AuSbS (space group P213) was studied in r2SCAN, where its mean Bader charge (Au) equals -0.19 e, its mean Bader charge (Sb) equals 0.87 e and its mean Bader charge (S) equals -0.69 e.

CaZnOSe (space group P63mc) was studied in r²SCAN shifted to the HSE06 gap, where its refractive index at long wavelengths equals 2.19, its electronic permittivity equals 4.81, its refractive index at 589 nm equals 2.28, its birefringence at long wavelengths equals 0.120, its birefringence at 589 nm equals 0.148 and its Abbe number equals 18.

cubic Er₆Zn₂₃ (space group Fm3̄m, #225) was studied in r2SCAN, where its states at the Fermi level equals 0.30 per eV per atom.

trigonal As₂K₂PtSe₆ (space group P3̄, #147) was studied in r²SCAN+rVV10 shifted to the HSE06 gap, where its refractive index at long wavelengths equals 2.91, its electronic permittivity equals 8.47, its refractive index at 589 nm equals 3.47, its birefringence at long wavelengths equals 0.490, its birefringence at 589 nm equals 0.862 and its onset of direct absorption at 1 per μm equals 1.73 eV.